formula & system & theory & remark & shift in Ta 4f core-electron binding energy (CEBE) on going from TaF$_{5}$ gas (vacuum-level zero) to the solid (Fermi-level zero) [eV] & E$_{B}$(Ta 4f) − mean E$_{B}$(Ta 4f, defect-free electrode interior) [eV] \\
\hline
sandwich of non-crystalline HfO$_{2}$ between TaN(001) slabs (oxygen content raised by 4.8 atoms per nm²) & Ta atom (bonded to 5 N at 1.90 to 2.42 Å; 1.9 Å from the defect's centre; in the electrode's outer plane) at an O vacancy (2.0 Å into the amorphous HfO2 from the electrode's outer plane) in a stack & r²SCAN ΔSCF & atoms' shifts narrowly missed their lab check; one small model of the interface; the stack has a lower, rebuilt form; includes a wider rearrangement of the stack; atoms move off their sites & -11.69 & 0.17 \\